The Hf<sub>Al</sub>-La<sub>Al</sub> associate in α-aluminum(III) oxide (q = 0, S = 1/2, approximately C3 symmetry) was studied in r2SCAN on HSE06 geometries, where its net spin magnetization summed over all Al sites equals 0.02 electrons, its net spin magnetization summed over all Hf sites equals 0.51 electrons, its net spin magnetization summed over all La sites equals 0.17 electrons and its net spin magnetization summed over all O sites equals 0.30 electrons. Within PBEsol on HSE06 geometries, the point defect Au<sub>Al</sub> in wurtzite aluminium nitride (P6<sub>3</sub>mc, #186) (S = 3/2 center, net charge +1, symmetry ~C3v) is found to have a net spin magnetization summed over all Al sites of 0.14 electrons, a net spin magnetization summed over all Au sites of 0.80 electrons and a net spin magnetization summed over all N sites of 2.07 electrons. The Al<sub>La</sub>-H<sub>i</sub> associate in hexagonal lanthanum sesquioxide (P-3m1, #164) (q = 0, S = 1/2, approximately C1 symmetry) was studied in r2SCAN on HSE06 geometries (remark: this charge is never the stable one; the cell is far too small for this state), where its net spin magnetization summed over all Al sites equals 0.00 electrons, its net spin magnetization summed over all H sites equals 0.00 electrons, its net spin magnetization summed over all La sites equals 0.57 electrons and its net spin magnetization summed over all O sites equals 0.43 electrons.